Compound, Symmetry, observed, Functional, Result
orthorhombic CsTaS₃ (cesium tantalum sulfide), "P2₁2₁2₁, no. 19", -, r2SCAN+rVV10, bulk modulus 20 GPa
trigonal LiMg₂NCl₂, "P3̄m1, no. 164", -, HSE06, calculated band gap 4.08 eV
tetragonal Rb₃Fe₄F₁₃ (rubidium iron fluoride), "I4/mmm, no. 139", -, r²SCAN, volume 13.9 Å³ per atom
MgNi, P4/mmm, -, PBE, net moment 0.00 μB per atom
hexagonal Mn₅Ge₃ (manganese germanide), "P6₃/mcm, no. 193", -, r²SCAN, volume 14.0 Å³ per atom
orthorhombic NdPbSb₂ (neodymium lead antimonide), "Pmmn, no. 59", -, r2SCAN+rVV10, energy of formation -0.71 eV per atom
monoclinic rubidium tetrachloroaurate, "C2/c, no. 15", density = 4.02 g/cm³ (pycnometry), PBE, density 3.58 g/cm³; energy above competing phases -86 meV/atom; cohesive energy 2.58 eV/atom
monoclinic Tl₄Mn₃Se₅ (thallium manganese selenide), "Cm, no. 8", -, r2SCAN+rVV10, density 6.89 g/cm³; cohesive energy 3.43 eV/atom